Task: estimate the rev-vdW-DF2 result for the reaction Al(N(CH3)2)F* → Al(N(CH3)2)* + F* on Al/Rh-terminated RhAl(110).
Answer: Al-F distance in the transition state (breaking bond) 2.56 Å, magnitude of the transition state's imaginary frequency (rigid slab) 130 cm-1, net Bader charge on the adsorbate in the transition state 0.14 e and zero-point correction to the forward barrier -0.04 eV

Q: What does rev-vdW-DF2 give for scission of AlH(CH<sub>3</sub>)F* into AlH(CH<sub>3</sub>)* and F* on γ-TiAl(110) terminated by Al?
A: The Al-F distance in the transition state (breaking bond) is 2.42 Å, the magnitude of the transition state's imaginary frequency (rigid slab) is 80 cm-1, the net Bader charge on the adsorbate in the transition state is -1.30 e and the zero-point correction to the forward barrier is 0.01 eV.

Task: estimate the rev-vdW-DF2 result for Al(CH<sub>3</sub>)F(a) → Al(CH<sub>3</sub>)(a) + F(a) on NiAl(110)-Al/Ni.
Answer: Al-F distance in the transition state (breaking bond) 2.80 Å, magnitude of the transition state's imaginary frequency (rigid slab) 59 cm-1, net Bader charge on the adsorbate in the transition state 0.03 e and zero-point correction to the forward barrier -0.02 eV

Q: What does rev-vdW-DF2 give for AlF* → Al* + F* on Ru(0001)?
A: The Al-F distance in the transition state (breaking bond) is 2.87 Å, the magnitude of the transition state's imaginary frequency (rigid slab) is 72 cm-1, the net Bader charge on the adsorbate in the transition state is 0.44 e and the zero-point correction to the forward barrier is -0.03 eV.

Task: estimate the rev-vdW-DF2 result for the cleavage of one Al–F bond in adsorbed Al(N(CH<sub>3</sub>)<sub>2</sub>)F<sub>2</sub> to give adsorbed Al(N(CH<sub>3</sub>)<sub>2</sub>)F and F on Al-terminated Al<sub>3</sub>Ta(110).
Answer: Al-F distance in the transition state (breaking bond) 2.61 Å, magnitude of the transition state's imaginary frequency (rigid slab) 113 cm-1 and zero-point correction to the forward barrier -0.03 eV

Task: estimate the rev-vdW-DF2 result for Al(N(CH<sub>3</sub>)<sub>2</sub>)F<sub>2</sub>* → Al(N(CH<sub>3</sub>)<sub>2</sub>)F* + F* on the Al/Ir-terminated IrAl(110) surface.
Answer: Al-F distance in the transition state (breaking bond) 3.39 Å, magnitude of the transition state's imaginary frequency (rigid slab) 53 cm-1, net Bader charge on the adsorbate in the transition state -0.39 e and zero-point correction to the forward barrier -0.02 eV

Task: estimate the rev-vdW-DF2 result for Al(CH<sub>3</sub>)<sub>2</sub>F(ads) → Al(CH<sub>3</sub>)<sub>2</sub>(ads) + F(ads) on the Mo(110) surface.
Answer: Al-F distance in the transition state (breaking bond) 2.96 Å, magnitude of the transition state's imaginary frequency (rigid slab) 54 cm-1, net Bader charge on the adsorbate in the transition state -0.51 e and zero-point correction to the forward barrier -0.03 eV

Task: estimate the rev-vdW-DF2 result for the reaction AlF2* → AlF* + F* on Al-terminated RuAl(100).
Answer: Al-F distance in the transition state (breaking bond) 3.64 Å, magnitude of the transition state's imaginary frequency (rigid slab) 46 cm-1, net Bader charge on the adsorbate in the transition state -1.35 e and zero-point correction to the forward barrier -0.02 eV

Task: estimate the rev-vdW-DF2 result for AlF* → Al* + F* on Ir(111).
Answer: Al-F distance in the transition state (breaking bond) 3.56 Å, magnitude of the transition state's imaginary frequency (rigid slab) 95 cm-1, net Bader charge on the adsorbate in the transition state 0.67 e and zero-point correction to the forward barrier -0.02 eV